Simulation summary

At the DD-RSH-CAM level, a Cr interstitial (Cr_{i}) in GeAsSe (Pnna, No. 52) (remark: this charge state isn't settled) shows a distance between Cr and its nearest neighbor Se in the +2 charge state of 2.61 Å, a distance between Cr and its nearest neighbor Se in the +1 charge state of 2.56 Å, a distance between Cr and its nearest neighbor Se in the 0 charge state of 2.58 Å and a distance between Cr and its nearest neighbor Se in the -2 charge state of 2.51 Å.

According to HSE06, interstitial Cr in alpha-GeSe (Pnma) has a distance between Cr and its nearest neighbor Se in the +2 charge state of 2.49 Å, a distance between Cr and its nearest neighbor Se in the +1 charge state of 2.50 Å and a distance between Cr and its nearest neighbor Se in the 0 charge state of 2.38 Å.